Simulation summary

perovskite (SrZrO3)_8 containing 1 Zr-site Zn and 2 Sr-site La, stress-free P1 cell, most stable ordering found, pseudocubic frame with a ≤ b ≤ c by DFT (PBEsol) (remark: not checked against measurements; includes local shifts around the defects) -> mean Zr polar displacement ⟨u_a⟩ 0.003 Å, average polar displacement of Zr along b 0.011 Å, average polar shift of Zr in the c direction 0.012 Å
Bi/K co-doped perovskite BaZrO3 (1 Bi_Ba + 1 K_Ba per 8 f.u.), lowest-energy configuration found, zero stress, space group Pm, pseudocubic axes with a ≤ b ≤ c by DFT-LDA (remark: not checked against measurements; includes local shifts around the defects) -> mean Zr polar displacement ⟨u_a⟩ 0.000 Å, average polar displacement of Zr along b 0.042 Å, average polar shift of Zr in the c direction 0.063 Å
perovskite SrZrO3 supercell of 8 formula units with 1 Zr vacancy and 2 O vacancies, stress-free P1 cell, most stable ordering found, pseudocubic frame with a ≤ b ≤ c by DFT-LDA (remark: not checked against measurements; the perovskite cell is partly reconstructed; an anion lies between two sites, so this means little; includes local shifts around the defects) -> mean Zr polar displacement ⟨u_a⟩ 0.051 Å, average polar displacement of Zr along b 0.304 Å, average polar shift of Zr in the c direction 0.077 Å, ionic contribution to the polarization based on formal charges 53.7 μC/cm2
(111) SrZrO3/BaZrO3 perovskite SL, 3/1 cation-plane stacking, zero stress, P21 symmetry, pseudocubic a ≤ b ≤ c by r2SCAN+rVV10 (remark: not checked against measurements) -> mean Zr polar displacement ⟨u_a⟩ 0.000 Å, average polar displacement of Zr along b 0.005 Å, average polar shift of Zr in the c direction 0.005 Å
perovskite (SrZrO3)_8 containing 1 Sr-site Na and 1 O-site F, lowest-energy configuration found, zero stress, space group Pm, pseudocubic axes with a ≤ b ≤ c by DFT (PBEsol) (remark: not checked against measurements; includes local shifts around the defects) -> mean Zr polar displacement ⟨u_a⟩ 0.027 Å, average polar displacement of Zr along b 0.010 Å, average polar shift of Zr in the c direction 0.000 Å
perovskite SrZrO3 with 2 Nd for Sr and 1 Sr vacancy in 8 formula units, lowest arrangement found, stress-free, space group Pm, pseudocubic axes a ≤ b ≤ c by DFT-LDA (remark: not checked against measurements; includes local shifts around the defects) -> mean Zr polar displacement ⟨u_a⟩ 0.031 Å, average polar displacement of Zr along b 0.000 Å, average polar shift of Zr in the c direction 0.034 Å, ionic contribution to the polarization based on formal charges 10.7 μC/cm2